DFT results

According to DFT-r2SCAN, a substitutional Re impurity at the Ti site in antiferrodistortive STO (total magnetic moment 0 μB for q = +3 and 1 μB for q = +2) (remark: depends on the cell's size; may include a distortion of the host itself; such values missed their lab check) has a full width at half maximum of the emission band at 0 K for hole capture at charge +2 of 0.52 eV.